Calculated properties

Calculations on the reaction CH2CH(CH2)O* + O* → CH2CH(CH)O* + OH* on Rh(211) with rev-vdW-DF2 (remark: this method missed its lab check) yield an activation barrier from the separately adsorbed reactants of 1.18 eV.
Calculations on the reaction CH3CH2C(O)CHCHCHC* + O* → CH3CH2C(O)CHCCHC* + OH* on the Ru(0001) surface with optB88-vdW//rev-vdW-DF2 (remark: the same calculation in rev-vdW-DF2 missed its lab check) yield an activation barrier from the separately adsorbed reactants of 1.59 eV.
With r2SCAN+rVV10//rev-vdW-DF2, we obtain for the reaction CH3NCH2* + O* → CH3NCH* + OH* on the Mo(111) surface (remark: the same calculation in rev-vdW-DF2 missed its lab check) an activation barrier from the separately adsorbed reactants of 1.09 eV.
With optB88-vdW//rev-vdW-DF2, we obtain for the reaction CH2CC* + O* → CHCC* + OH* on Ir(211) (remark: the same calculation in rev-vdW-DF2 missed its lab check) an activation barrier from the separately adsorbed reactants of 2.13 eV.
With rev-vdW-DF2, we obtain for the step in which adsorbed Al(C2H5)3Cl and adsorbed NiCl react to give adsorbed Al(C2H5)2Cl and adsorbed Ni(C2H5)Cl on Al/Ni-terminated NiAl(110) (remark: this method missed its lab check; only an estimate, as no saddle converged) an activation barrier from the separately adsorbed reactants of 0.05 eV.
Calculations on the reaction HCl* + O* → OH* + Cl* on Si-terminated C54-TiSi2(111) with RPBE//rev-vdW-DF2 (remark: a lower minimum lies just before the saddle) yield an activation barrier from the separately adsorbed reactants of 0.12 eV.
With RPBE//rev-vdW-DF2, we obtain for the reaction NH* + O* → OH* + N* on Mo/Si-terminated tetragonal MoSi2(110) an activation barrier from the separately adsorbed reactants of 1.27 eV.